First-principles data

compound & space group & method & result \\
\hline
Sr2CaAu & Cmcm & r²SCAN & imaginary dielectric function ε$_2$ (interband only) at 3 eV 2.2; imaginary dielectric function ε$_2$ (interband only) at 5 eV 3.3 \\
Pd4Cu3In2 & C2/m & r²SCAN & imaginary dielectric function ε$_2$ (interband only) at 0.5 eV 43; imaginary dielectric function ε$_2$ (interband only) at 0.75 eV 22; imaginary dielectric function ε$_2$ (interband only) at 1 eV 13; imaginary dielectric function ε$_2$ (interband only) at 1.25 eV 17; imaginary dielectric function ε$_2$ (interband only) at 1.5 eV 17; imaginary dielectric function ε$_2$ (interband only) at 2 eV 12 \\